Calculated properties

formula	case	method	remark	result
SiGe (F-43m) with Mn on 3.12% of the Si sites (7.3×10²⁰ cm⁻³)	ordered alloy, periodic array of neutral dopants, at the undoped r2SCAN lattice, no spin-orbit coupling	TASK on r²SCAN geometries	not checked against measurements	computed bandgap of the undoped material 1.106 eV
yttrium-doped c-SrTiO3 (Pm-3m) (Y on 12.5% of Sr sites, 2.1×10²¹ Y atoms per cm³)	neutral dopants in a periodic supercell, undoped r2SCAN lattice parameters, without SOC	HSE06 on r²SCAN geometries	not checked against measurements	computed bandgap of the undoped material 3.307 eV
Ge-doped ZnO (P63mc, 2.08% of Zn sites substituted, 8.8×10²⁰ cm⁻³)	neutral dopants in a periodic supercell, lattice constants fixed at the undoped r2SCAN values, 3m site symmetry, without SOC	LAK on r²SCAN geometries	not checked against measurements	computed bandgap of the undoped material 1.462 eV
SiGe (F-43m) at a substitutional N doping level of 2.2×10²⁰ cm⁻³ (Ge-site dopant fraction x = 0.926%)	ordered alloy phase, neutral dopant superlattice, r2SCAN cell parameters of the undoped host, 3m symmetry at the dopant, SOC excluded	TASK on r²SCAN geometries	not checked against measurements	computed bandgap of the undoped material 1.106 eV; computed HOMO–LUMO gap of the doped supercell over the sampled k-points 0.806 eV